the reaction Ru(acac)3* → Ru(CH3C(O)CHC(CH2)O)(acac)2* + H* on Ru(0001) precovered with 15.7 Zn per nm², 1.59 nm² cell, acac: acetylacetonate by RPBE//rev-vdW-DF2 (remark: it binds differently on the clean surface) → E_TS(covered) − E_TS(clean), both relative to the gas phase 2.09 eV